formula, space group, case, method, remark, a_iso(¹¹B) [MHz], ¹¹B anisotropic hyperfine constant b (A∥ = a + 2b) [MHz]
h-BN, "P63/mmc, #194", "point defect O_N, at the measured lattice, charge 0, spin 1/2, about Cs symmetry, nucleus: B with 2 N at 1.47 Å and 1 O at 1.61 Å, with the most spin", r²SCAN on HSE06 geometries, in a test radical the isotropic part was over 25% off the all-electron value, 376, 36.6